{"compound": "SrMgLa2", "space_group": "Fm-3m", "method": "MACE-MPA-0 (machine-learned potential)", "remark": "without LO-TO splitting", "highest optical phonon frequency at Γ [cm^-1]": 149}
{"compound": "GeSc2Te4", "space_group": "R-3m", "method": "DFT (LDA)", "remark": "without LO-TO splitting", "highest optical phonon frequency at Γ [cm^-1]": 251}
{"compound": "ZrIrCuIn", "space_group": "F-43m", "method": "DFT-HSE06", "remark": "without LO-TO splitting", "highest optical phonon frequency at Γ [cm^-1]": 192}
{"compound": "Ru2RhCo", "space_group": "P2/m", "method": "SevenNet-l3i5 (machine-learned potential)", "remark": "without LO-TO splitting", "highest optical phonon frequency at Γ [cm^-1]": 250}
{"compound": "CsInS2", "space_group": "I-4m2", "method": "MACE-MPA-0 (machine-learned potential)", "remark": "without LO-TO splitting", "highest optical phonon frequency at Γ [cm^-1]": 256}
{"compound": "GaAlSSe2", "space_group": "Cc", "system": "-3% biaxial strain in the (001) plane", "method": "DFT-PBEsol", "remark": "without LO-TO splitting", "highest optical phonon frequency at Γ [cm^-1]": 480}
{"compound": "B5N3PAs", "space_group": "Imm2", "system": "+2.25% shear deformation between [001] and [100]", "method": "DFT-PBEsol", "remark": "without LO-TO splitting", "highest optical phonon frequency at Γ [cm^-1]": 1023}
{"compound": "Ca2AsH", "space_group": "P-3m1", "method": "DFT-HSE06", "remark": "without LO-TO splitting", "highest optical phonon frequency at Γ [cm^-1]": 502}
{"compound": "Hg5S2Se3", "space_group": "R3m", "method": "DFT-r2SCAN", "remark": "without LO-TO splitting", "highest optical phonon frequency at Γ [cm^-1]": 266}
{"compound": "Co2NiAl3", "space_group": "C2/m", "system": "under biaxial strain of -4.5% in the (001) plane, other dimensions fixed", "method": "PET-OMat-S (machine-learned potential)", "remark": "without LO-TO splitting", "highest optical phonon frequency at Γ [cm^-1]": 475}
{"compound": "2H-VTe2", "space_group": "P63/mmc", "method": "rVV10", "remark": "without LO-TO splitting", "highest optical phonon frequency at Γ [cm^-1]": 272}
{"compound": "LaAgO", "space_group": "P4/nmm", "method": "SevenNet-0 (machine-learned potential)", "remark": "without LO-TO splitting", "highest optical phonon frequency at Γ [cm^-1]": 398}
{"compound": "Ni4Au", "space_group": "R-3m", "system": "under 6 GPa pressure", "method": "CHGNet 0.3.0 (machine-learned potential)", "remark": "without LO-TO splitting", "highest optical phonon frequency at Γ [cm^-1]": 287}
{"compound": "PbCdTe2", "space_group": "P3m1", "method": "rVV10", "remark": "without LO-TO splitting", "highest optical phonon frequency at Γ [cm^-1]": 157}
{"compound": "zinc-blende AlP", "space_group": "F-43m", "system": "+3.6% uniaxial strain parallel to [111]", "method": "r²SCAN+D3(BJ)-ATM", "remark": "without LO-TO splitting", "highest optical phonon frequency at Γ [cm^-1]": 437, "expt.": "unstrained AlP (zincblende, F-43m): zone-centre TO phonon = 54.5 meV"}
{"compound": "La3AlO", "space_group": "Pm-3m", "system": "+1.12% shear strain between [110] and [001]", "method": "DFT-r2SCAN", "remark": "without LO-TO splitting", "highest optical phonon frequency at Γ [cm^-1]": 352}